Within HSE, Ta on Ga's site in GaAlSb2 [P-4m2] (an ordered alloy) is found to have a distance from the Ta atom to its nearest neighbour, Sb (charge +1) of 2.70 Å, a displacement of the Ta atom from the lattice site (charge +1) of 0.03 Å, a distance from the Ta atom to its nearest neighbour, Sb (charge 0) of 2.72 Å and a displacement of the Ta atom from the lattice site (charge 0) of 0.02 Å.